Simulation summary

According to DFT-r2SCAN, Pb₄Sn₂TaAsO₁₃ in #4 has a calculated band gap of 1.83 eV.

At the r2SCAN+U, at 300 K with vibrations level, Cd₃MnO₄ in #139 shows a volume at 300 K with vibrations by r2SCAN+U of 12.76 Å³ per atom.

At the DFT-HSE06 level, SiSe₂ in #82 shows a calculated least direct gap of 3.55 eV, a density of 2.24 g/cm³ and an energy above competing phases of 14 meV/atom. As measured, SiSe2 (Ibam) has a density of 3.65 g/cm³.

According to DFT-PBEsol, A15 Ta₃Sn has a bulk modulus of 193 GPa.

At the r2SCAN, with independent particles level, Hf₄TiSnC₄ in #186 shows a film's extinction coefficient k at 248 nm of 2.04 and a film's refractive index n at 248 nm of 2.23.

According to DFT-r2SCAN, Zr₃B₃N in #164 has a formation energy of -1.20 eV/atom.

At the Boltzmann equation in PET-MAD, on a structure that the potential relaxed and DFT didn't level, HgCdZn2Te4 in I-42m (temperature: 300) shows a share of the lattice thermal conductivity that is tunnelling between modes at 300 K by the Boltzmann equation in a learned potential of 3.14 %, a share of the heat-carrying phonons' scattering that is by four-phonon collisions at 300 K by the Boltzmann equation in a learned potential of 21.5 %, a free path beyond which half of the heat is carried at 300 K by the Boltzmann equation in a learned potential of 64.4 nm, a lattice thermal conductivity along a at 300 K by the Boltzmann equation in a learned potential of 2.67 W/(m K), a lattice thermal conductivity along b at 300 K by the Boltzmann equation in a learned potential of 2.67 W/(m K) and a lattice thermal conductivity along c at 300 K by the Boltzmann equation in a learned potential of 1.91 W/(m K).

According to HSE06, of the electrons alone, at long wavelengths, L-SbOF in #62 has a birefringence of 0.298 and a refractive index of 1.820.

According to DFT-PBEsol, TiV2B6 in Cmmm has a net magnetic moment of 0.00 μB/atom.

At the DFT-r2SCAN level, Cs₃KRe₂N₆ in #12 shows a volume of 22.9 Å³/atom.

According to r2SCANh, InTaO₃ in #160 has a net magnetic moment of 0.00 μB/atom.

At the Boltzmann equation in r2SCAN+rVV10 level, Cs3Rb6Tl3Re12Te29Se in R3 (temperature: 300) shows a mean lattice thermal conductivity at 300 K by the Boltzmann equation in r2SCAN of 0.19 W/(m K), a lattice thermal conductivity in its worst direction at 300 K by the Boltzmann equation in r2SCAN of 0.19 W/(m K), a ratio of the best direction's lattice thermal conductivity to the worst's at 300 K by the Boltzmann equation in r2SCAN of 1.05, a mean width of the phonons, as a share of their frequency, in r2SCAN with dispersion forces at 300 K of 5.0 % and a share of the lattice thermal conductivity that is tunnelling between modes in r2SCAN with dispersion forces at 300 K of 64 %.

At the DFT-HSE06 level, LiOH in P4/nmm shows a calculated least direct gap of 6.15 eV.

At the DFT-r2SCAN level, the (110) facet of Cs₂Cu₂GeSe₄ in #72 shows a surface energy of 0.17 J/m2.

At the DFT-r2SCAN level, the (100) facet of La₃CrS₆ in #58 (remark: may be polar) shows a surface energy of 0.91 J/m2.

At the r2SCAN+rVV10 level, RbBa₂GaTe₄ in #62 shows a density of 5.16 g/cm³, an energy above competing phases of 58 meV/atom and a cohesive energy of 3.71 eV/atom.

According to r2SCAN with the coupling to phonons, MgAl7 in Fm-3m (spin-orbit: if heavy) has a Sommerfeld coefficient γ in r2SCAN, with any correction for spin-orbit coupling of 8.41 mJ/(mol K²).

At the DFT-HSE06 level, Hf₃TeSe₅ in #157 shows a calculated least direct gap of 1.82 eV.

At the Boltzmann equation in the hybrid HSE06 level, Co₄Rh₂O₉ in #165 (temperature: 300) shows a mean lattice thermal conductivity at 300 K by the Boltzmann equation in HSE06 of 61.29 W/(m K), a lattice thermal conductivity in HSE06 at 300 K in the worst direction of 60.7 W/(m K), a ratio of the best direction's lattice thermal conductivity to the worst's at 300 K by the Boltzmann equation in HSE06 of 1.02, a mean width of the phonons, as a share of their frequency, at 300 K by the Boltzmann equation in HSE06 of 0.33 % and a share of the lattice thermal conductivity that is tunnelling between modes at 300 K by the Boltzmann equation in HSE06 of 0.54 %.

According to DD-r2SCANH with spin-orbit coupling, cinnabar-type HgO has a calculated band gap of 2.93 eV. In experiments on HgO (montroydite, Pnma), the band gap is 1.9 eV.

At the DFT-r2SCAN level, Mg13Se7S6 in P63 shows a net magnetic moment of 0.00 μB/atom.

According to DFT-PBEsol, the (102) facet of ZnB₂Se₄ in #82 has a surface energy of 0.50 J/m2.

At the DFT-r2SCAN level, CsMnH3 in P63/mmc shows a formation energy of -0.19 eV/atom.

At the DFT-r2SCAN level, ScHf₂ZrOs₄ in #139 shows a density of 15.31 g/cm³, an energy above competing phases of 1 meV/atom, a cohesive energy of 7.55 eV/atom and a states at Fermi level of 0.22 per eV per atom.

According to r2SCAN+U, Sr₃Ni₂O₅ in #71 has a density of 5.64 g/cm³ and an energy above competing phases of 96 meV/atom.

At the DFT-r2SCAN level, Ni2MnS3 in R-3c shows a volume of 15.0 Å³/atom.

According to DFT-HSE06, Sm₃AlGeS₇ in #173 has a density of 4.84 g/cm³ and an energy above competing phases of 52 meV/atom.

At the r2SCAN+rVV10, for the best-conducting or the mean polarisation level, NaSc3S4 in P63mc (remark: above a zero of ε1 at 0.24 eV that is too damped to count) shows an energy of the lowest plasmon for the best-conducting or the mean polarisation of 18.68 eV.

At the r2SCAN+U level, AlVWO₆ in #60 shows a net magnetic moment of 0.00 μB/atom.

According to DFT-HSE06, Li2TiO2 in R3m has a complexity factor of the holes in HSE06 of 7.0, a hole mass in HSE06, in the lightest direction of 0.63 mₑ, an assured complexity factor of the holes in HSE06 of 7.0 and an assured density-of-states mass of the holes in HSE06 of 3.41 mₑ.

At the DFT-PBEsol level, the (111) facet of LaO in #225 shows a surface energy of 1.31 J/m2.

According to r2SCAN+U, Cs₃Cu₅O₄ in #12 has a calculated band gap of 1.50 eV.